Computed values

| formula | system | method | remark | result |
|---|---|---|---|---|
| Be (0001)/N-terminated ε-Fe2N-structured Ta2N (11−21) | - | r2SCAN+rVV10 | - | interfacial distance 1.05 Å |
| Ag3Ti on amorphous HfO2 | - | r²SCAN | a learned potential made the glass | work function Φ of the detached electrode 3.822 eV; work per unit area to separate the interface without relaxation 1.631 J m⁻² |
| film of Ta5N6 (10-10) on Sr3SiO (010) | - | r2SCAN+rVV10 with HSE06 band edges | this method failed a lab check: a barrier's change between two metals on one substrate | n-type Schottky barrier height 0.73 eV; p-type Schottky barrier height -0.05 eV |
| monolayer TiS3 on Fe(110) | - | r2SCAN+rVV10 | the sheet didn't stay whole | energy per unit area to separate the interface into unrelaxed slabs 2.860 J m⁻²; interlayer distance 1.946 Å; contact work function 5.058 eV; E_vac(with sheet) − E_vac(without sheet) -0.135 eV |
| BaHCl (101)/RbTbS2 (10-14) | - | r2SCAN+rVV10 with HSE06 band edges | 4f levels left out | valence-band edge of BaHCl above that of RbTbS2 -0.67 eV; conduction-band edge of BaHCl above that of RbTbS2 0.64 eV |
| Fm-3m Rh(111) on P63/mmc SrIn2P2(0001) | - | r2SCAN+rVV10 | this method failed a lab check: work of separation | work of separation per unit area 2.88 J m⁻² |
| crystalline Al3Ti on amorphous HfSiO4 with 7 O/nm² between them | - | r²SCAN | a learned potential made the glass; this method failed its lab check | metal gate effective work function 3.904 eV |
| Co2Al9 (001) deposited on InGaAs2 (100) [zincblende (110)] | - | r2SCAN+rVV10 | - | d_min (film–substrate) 2.26 Å; interface dipole potential step ΔV -0.33 eV |
| crystalline Ir3Ta electrode on a-ZrO2, with 4.5 O/nm² at the interface | - | r²SCAN | a learned potential made the glass; this method failed its lab check | metal gate effective work function 4.945 eV |
| CuInS2 (110)/Ga2AsP (112) [zincblende (110)], coincidence cell 2 | - | r2SCAN+rVV10 with dielectric-dependent hybrid r2SCAN band edges | not checked against measurements | valence-band edge of CuInS2 above that of Ga2AsP -0.20 eV; conduction-band edge of CuInS2 above that of Ga2AsP -0.89 eV |
| TiB (210) deposited on MgAg (110) | - | r2SCAN+rVV10 | - | work of separation per unit area 2.32 J m⁻²; d_min (film–substrate) 2.26 Å; Φ(TiB) − Φ(MgAg) 0.10 eV |
| Si0.5Ge0.5 on (001) Si with Se substitution for either Ge or Si at the interface | 0.84×10¹⁴/cm² | r²SCAN | the alloy is an ordered stand-in | solute segregation energy ΔE_seg referenced to a bulk-like site in Si 0.00 eV; segregation energy E_seg from the Si0.5Ge0.5 interior -0.05 eV |